Simulation summary

With r2SCAN+rVV10, we obtain for Nb substituting for Mo in a sheet of ZnMoF6 (1 in every 4 substituted) a work function of 5.89 eV. Calculations on In substituting for Au (11-fold site) in ZrAu3Al2 (P63/mmc, hexagonal) (1 in every 18 substituted) with PBEsol yield an electronic DOS in a window of about ±0.4 eV centered on the Fermi energy of 0.407 states/eV per atom. With r2SCAN+D4+SOC, we obtain for a (001) slab of Sb5Se8 (F-43m, cubic) (17.5 Å slab) (remark: doubtful: the cells may differ in a second way, such as a distortion that only some of them made, so their differences needn't come from the stated change) an electronic DOS in a window of about ±0.2 eV centered on the Fermi energy of 0.216 states/eV per atom. Calculations on a (10-10) slab of Pt3Cu2 (P-3m1, trigonal) (7.0 Å slab) with PBEsol yield a theoretical bandgap of 0.00 eV. With HSE06, we obtain for Al substituting for Sn (site 2 of 2) in SnSi2Ge3 (Pmm2, orthorhombic) (1 in every 8 substituted) a theoretical largest gap near E_F of 0.349 eV and a theoretical energy separation between the highest filled and lowest empty states of 0.000 eV. With r2SCAN, we obtain for As substituting for Sn in CaIrGaSn (Cmc21, orthorhombic) (1 in every 8 substituted) an electronic DOS in a window of about ±0.4 eV centered on the Fermi energy of 0.413 states/eV per atom. Calculations on a (100) slab of MgTl2SiTe4 (I-42m, tetragonal) (12.5 Å slab) with PBEsol yield a theoretical bandgap of 0.77 eV. Calculations on a neutral Ge vacancy in Ti2V2GeSi (P4mm, tetragonal) (24-atom supercell, referenced to the pure elements) with vdW-DF3-opt2 yield a defect formation enthalpy ΔH_f of 3.93 eV.